1. cobalt metal in P6_3/mmc, (1 1 -2 10)-oriented surface, unreconstructed, vicinal to (0001): LDA on rescaled PBEsol geometries (remark: not checked against measurements) surface energy σ 3.21 J m-2
2. a free-standing (001) film of 6 cation layers cut from monoclinic (P21/c) HfO2, 2×1 cell, bare: r2SCAN on r2SCAN+rVV10 geometries (remark: not checked against measurements) surface energy σ (mean of both faces) 1.77 J m-2, relative energy ΔE referenced to monoclinic P21/c bulk 484.6 meV per cation, magnitude of the vacuum-level offset between the two faces 0.00 eV
3. vacuum-separated ZrO2 (100) slab containing 3 cation layers and constructed from the monoclinic structure (space group P21/c), bare: PBEsol on r2SCAN+rVV10 geometries (remark: not checked against measurements) surface energy σ (mean of both faces) 1.98 J m-2, relative energy ΔE referenced to monoclinic P21/c bulk 1143.3 meV per cation, magnitude of the vacuum-level offset between the two faces 1.09 eV
4. a free-standing (110) film of 8 cation layers cut from cubic (fluorite, Fm-3m) CeO2, with 2 HF taken up on each face per 42 Å² cell: PBEsol on r2SCAN+rVV10 geometries (remark: not checked against measurements) surface energy σ (mean of both faces, relative to the crystal and free HF at 0 K) -0.02 J m-2, energy relative to the bulk cubic (fluorite, Fm-3m) phase and free HF at 0 K -6.4 meV per cation, [E(slab + n HF) − E(bare slab) − n E(HF)]/n -1.526 eV
5. NiAl in Pm-3m, (5 5 -1) surface, unreconstructed, vicinal to (110), lowest-energy edge termination in PBEsol at midway chemical potentials, whose least coordinated atom is Al with 7 neighbours, with 0.5 more Al atoms per period than the crystal and its terraces would have: RPBE on rescaled PBEsol geometries (remark: not checked against measurements) surface energy σ (chemical potentials midway between the pure elements' limits) 1.55 J m-2
6. vacuum-separated Hf0.5Zr0.5O2 (101) slab containing 5 cation planes and constructed from the tetragonal structure (space group P42/nmc), indexed on a 3.6 × 3.6 × 5.2 Å cell, Hf and Zr in alternate planes, with 1 × (O replaced by 2 Cl) on each face per 45 Å² cell: one-shot HSE06 on r2SCAN+rVV10 orbitals and geometries (remark: not checked against measurements) surface energy σ (mean of both faces, relative to the crystal and free HCl and H2O at 0 K) 0.46 J m-2, energy measured from bulk monoclinic (P21/c) and reservoirs of free HCl and H2O at 0 K 255.4 meV per cation, parent-crystal ΔE vs. bulk monoclinic (P21/c) 125.9 meV per cation, formation energy of the Cl-substituted slab from the clean slab and HCl with loss of H2O, per O replaced by 2 Cl (negative if favourable) -2.025 eV, IP − IP_bare (each from the bulk valence band edge and averaged over both faces) 1.09 eV
7. Al3Ni2(11-21) surface in P-3m1, outer planes as cut: Al/Ni/Al/Ni at depths of 0.0/0.4/0.7/0.9 Å, axes: 4.0 × 4.0 × 4.9 Å: r2SCAN+rVV10//rev-vdW-DF2 (remark: not checked against measurements) surface energy σ 2.46 J m-2
8. free-standing (01-11) film of 3 cation layers cut from hexagonal (P-3m1) La2O3, indexed on a 3.9 × 3.9 × 6.1 Å cell, bare: PBEsol on r2SCAN+rVV10 geometries (remark: not checked against measurements) surface energy σ (mean of both faces) 0.74 J m-2, energy relative to the bulk hexagonal (P-3m1) phase 420.8 meV per cation, magnitude of the vacuum-level offset between the two faces 0.00 eV